When a substitutional oxygen atom (OTe) in trigonal Te (space group #152) is calculated with hybrid DFT (HSE06), the distance from the O atom to its nearest neighbour, Te (charge 0) is 2.01 Å, the displacement of the O atom from the lattice site (charge 0) is 1.01 Å, the distance from the O atom to its nearest neighbour, Te (charge -2) is 1.89 Å and the displacement of the O atom from the lattice site (charge -2) is 1.20 Å.